Calculated properties

[r2SCAN on HSE06 geometries] orthorhombic N2 O1 Si2 [#36], oxygen–vacancy complex (ON–VN), charge -1, spin 1/2, about C1 symmetry, nucleus: O with 2 Si at 1.63 to 1.65 Å, part of the defect, 2.59 Å from the atom with the most spin (remark: in a test radical the isotropic part was over 25% off the all-electron value): ¹⁷O hyperfine coupling (Axx + Ayy + Azz)/3 = -27.5 MHz, ¹⁷O anisotropic HFCC A_aniso (A∥ = A_iso + 2A_aniso) = -1.80 MHz
[transition-state theory on RPBE//r2SCAN+rVV10] otherwise H-covered 4H-SiC(000-1) with bilayer steps, reaction Cl* + H* → HCl(g) (recombinative desorption) at an atom of a step's edge and the lower terrace's nearest (Si-Cl and C-H), 2.62 nm² cell (remark: r2SCAN+rVV10 missed its lab check on barriers; the products lie above the transition state; the saddle may be that of another motion): log10 of the rate constant in s⁻¹ at 1100 °C = 1.9, log10 of the rate constant in s⁻¹ at 1350 °C = 4.0, log10 of the rate constant in s⁻¹ at 1600 °C = 5.5
[RPBE//rev-vdW-DF2] the reaction Al(C2H5)(Cp)* → Al(Cp)* + C2H5* on Al/Co-terminated CoAl(110): activation energy from the adsorbed reactant = 1.42 eV
[PBEsol ΔSCF on r2SCAN+rVV10 geometries] Cl-terminated Si(100)-(2×1) (one Cl per dimer atom), surface Si atom (bonded to Cl and 2 Si, and to C of the adsorbate; 1.9 Å below the adsorbate-free surface's top heavy atom) beside reacted HCOOH (inserted into a surface Si-Si bond), adsorbed at a surface density of 0.85 × 10¹⁴ per cm² (remark: other products may be lower): Si 2p3/2 binding energy (referenced to the vacuum level of the adsorbate-free surface, calibrated to one measured line) = 105.79 eV, Si 2p3/2 binding energy shift relative to the substrate peak = 0.78 eV
[r2SCAN+rVV10 + SOC] single Al adatom on a freestanding 1T-SnSe2 monolayer (remark: a shallow level, mostly set by the cell's size; depends on the cell's size; such values missed their lab check): trap level Et − Ev (+1/0) = 0.73 eV, trap depth Ec − Et (+1/0) = 0.34 eV, defect level ε(+1/0) with respect to the vacuum level = -5.56 eV
[HSE06 on r2SCAN geometries] amorphous phase of In-Ga-Zn-O with 4:1:1 cation stoichiometry, In atom (bonded to 6 O; 2.87 Å from the defect) at interstitial H (charge +1; as a hydroxyl; nearest metals In at 2.7 Å, In at 2.8 Å, In at 2.9 Å, In at 3.0 Å and In at 3.1 Å) (remark: such values missed their lab check, which had only other elements; a learned potential made the glass; includes a lasting rearrangement of the glass): indium-115 quadrupolar coupling C_Q = 241 MHz
[r²SCAN] amorphous InGaZnO4, In atom (bonded to 5 O; 3.76 Å from the defect) at an O vacancy (charge +2; the missing O was bonded to 1 In, 1 Ga and 1 Zn; nearest metals In at 1.7 Å, Zn at 2.1 Å, Zn at 3.0 Å, Ga at 3.1 Å and Ga at 3.4 Å) (remark: not checked against measurements; a learned potential made the glass; includes a lasting rearrangement of the glass; without the cell's charged background, about 0.2 eV higher per unit of positive charge; with the core hole its sign may differ): In 1s binding energy shift without final-state effects, relative to the In average in the defect-free film = -0.14 eV, In 1s BE shift (initial state only, same atom, defective minus pristine) = -0.10 eV
[r2SCAN ΔSCF on r2SCAN+rVV10 geometries] bare W(110), C atom (in C6H5S; bonded to 2 C and S, and to W of the surface) of reacted PhSH (split into C6H5S (on W) and H (on W)), coverage 0.88 per nm² (remark: not checked against measurements; other products may be lower): core-level C 1s binding-energy shift (relative to C bonded to 2 C and S in gaseous PhSH, after adding the adsorbate-free surface's work function) = -1.86 eV, initial-state part of the C 1s shift (relative to C bonded to 2 C and S in gaseous PhSH, after adding the adsorbate-free surface's work function) = 1.27 eV, final-state (screening) part of the C 1s shift (relative to C bonded to 2 C and S in gaseous PhSH, after adding the adsorbate-free surface's work function) = -3.13 eV
[harmonic transition-state theory on RPBE//rev-vdW-DF2] dissociation of adsorbed SiH2I into SiH2* and I* on Si-terminated t-MoSi2(112) (tetragonal): 200 °C forward rate constant, log10(k/s⁻¹) = 8.1, 300 °C forward rate constant, log10(k/s⁻¹) = 8.8, 400 °C forward rate constant, log10(k/s⁻¹) = 9.3, log₁₀(k_−1/s⁻¹), reverse step, per site with θ = 1 for each reacting adsorbate, T = 300 °C = 5.4
[rev-vdW-DF2 on r2SCAN+rVV10 geometries] Ta2O5 in the amorphous state, reaction Ta-O + HF → Ta-F + H-O of one molecule with one Ta-O bond, local geometry of one site selected for a low transition state: Ta–O 2.06 Å, Ta–O–Ta 139°, 5 O nearest neighbours at the attacked Ta, 2 Ta at the leaving O (remark: barely checked against measurements; a learned potential made the glass; probably about 0.2 eV too low, to judge by coupled cluster on molecules; the search is unsure in glasses with a metal; the attacked bond doesn't fully break): saddle-point energy (isolated molecule + pristine glass taken as zero) = -0.24 eV
[transition-state theory on RPBE//r2SCAN+rVV10] bare Ru(0001), reaction WF4* → WF3* + F* (further dissociation; following WF6 → WF5* + F* and then WF5* → WF4* + F*; the grafted W is bonded to three Ru of the surface), 1.01 nm² cell (remark: not checked against measurements): log10 of the rate constant in s⁻¹ at 100 °C = -3.3, log10 of the rate constant in s⁻¹ at 200 °C = 0.2, log10 of the rate constant in s⁻¹ at 300 °C = 2.5, log10 of the rate constant in s⁻¹ at 400 °C = 4.1
[transition-state theory on ωB97M-V//r2SCAN+rVV10 with a CCSD(T) cluster correction] α-cristobalite SiO2(101) surface with a single-silanol density of 4.9 nm⁻², reaction O-GaEt2* + NH3 → O-GaEt(NH2)* + C2H6 (co-reactant's ligand exchange; following O-H* + GaEt3 → O-GaEt2* + C2H6; the grafted Ga is bonded to one O and one OH of the surface), in-plane supercell area 1.63 nm² (remark: r2SCAN+rVV10 missed its lab check on barriers): log10 of the surface reaction rate constant in s⁻¹, starting from the adsorbed state, at 400 °C = 2.3
[optB88-vdW//rev-vdW-DF2] SiH3_ads → SiH2_ads + H_ads on silicon-terminated Mo5Si3(110) (remark: the same calculation in rev-vdW-DF2 missed its lab check): activation energy from the adsorbed reactant = 0.64 eV
[r²SCAN] the fcc Ir(111) / 4 atomic planes of hcp Ru(0001) / fcc Ir(111) junction, listed from the bottom up, strained by up to 0.4%, close-packed rows parallel, the two leads aligned (remark: an idealized interface): Ru–Ir interlayer distance (Ir on top) = 2.17 Å, shortest interatomic distance between the Ru layer and the Ir above it = 2.68 Å
[r²SCAN] cubic O3 Sr1 Ti1 [#221], cubic perovskite structure, in tension along [100], other stresses relaxed (remark: in r2SCAN the structure is unstable, or nearly so, even before it's strained): volume change at 15% tensile strain = 9.1 %, volume change at 17.5% tensile strain = 10.8 %, volume change at 20% tensile strain = 12.5 %, volume change at 22.5% tensile strain = 14.3 %, volume change at 25% tensile strain = 16.1 %, volume change at 27.5% tensile strain = 18.0 %
[rev-vdW-DF2] cyclo[SiSiSi](ad) → SiSiSi(ad) isomerization at the Mo(321) surface (remark: the saddle has no imaginary mode on a rigid slab): Si···Si distance in the TS, breaking bond = 3.48 Å, net Bader charge on the adsorbate in the activated complex = -0.77 e, zero-point energy correction to the forward activation energy = 0.00 eV